According to DFT (r2SCAN), an O atom (bonded to 2 In and 2 Ga; 2.88 Å from the defect) at interstitial H (charge -1; as H on metal; nearest metals Ga at 1.6 Å, In at 2.0 Å, Ga at 2.7 Å, In at 2.7 Å and Ga at 3.3 Å) in amorphous InGaO_x (In/Ga = 1/1) (remark: such values missed their lab check; a learned potential made the glass; usually not the lowest form at this charge) has a C_Q(¹⁷O) of -2.56 MHz and a quadrupolar asymmetry parameter ηQ of 0.47.

At the HSE06 on r²SCAN geometries level, an O atom (bonded to 1 Ga and 2 Zn; to 1 Ga and 3 Zn without the defect; 2.84 Å from the defect) at interstitial H (charge +1; as a hydroxyl; nearest metals Zn at 2.3 Å, Zn at 2.6 Å, In at 2.7 Å, Ga at 2.7 Å and Zn at 2.7 Å) in amorphous phase of InGaZnO4 (270 K/ps quench) (remark: such values missed their lab check; a learned potential made the glass) shows a C_Q(¹⁷O) of -4.50 MHz.

At the DFT (r2SCAN) level, an O atom (bonded to 1 Ga and 3 Zn at 1.90 to 2.03 Å) in amorphous GaZnO_x (Ga/Zn = 2/1) (defect-free, quenched sample 5) (remark: such values missed their lab check; a learned potential made the glass) shows a C_Q(¹⁷O) of 1.29 MHz and a quadrupolar asymmetry parameter ηQ of 0.31.

At the LAK on r²SCAN geometries level, an O atom (bonded to 4 Ga; 3.28 Å from the defect) at interstitial H (charge -1; as a hydroxyl; nearest metals Ga at 2.4 Å, Ga at 2.4 Å, Ga at 2.5 Å, In at 2.6 Å and Ga at 3.1 Å) in amorphous InGaO_x (In/Ga = 1/2) (remark: such values missed their lab check; a learned potential made the glass; metals trap two of the electrons, and in HSE06 such forms are almost never as stable as charge +1; includes a lasting rearrangement of the glass) shows a C_Q(¹⁷O) of -2.82 MHz.